Simulation summary

BaNi5P3 [Cmcm] / r2SCAN meta-GGA / mass density 6.91 g cm⁻³ / decomposition energy (negative if stable) 43 meV/atom / cohesive energy (E_coh) 4.66 eV per atom / DOS at EF 0.55 per eV per atom
Sr2TiH6 [P-3m1] / DFT (PBE) / largest site-resolved magnetic moment 0.92 μ_B / magnetization 0.00 T / absolute DOS spin polarization at EF 0.0 % / energy of the lowest non-ferromagnetic order relative to the ferromagnetic state -11 meV per magnetic atom
MgF2·4H2O [C2/m] / r²SCAN+D3 / computed Eg 6.22 eV
LiVO2 [Cmcm] / r²SCAN+U / mass density 4.07 g cm⁻³ / decomposition energy (negative if stable) 45 meV/atom; vs experiment: LiVO2 (R-3m): density 4.4 g/cm³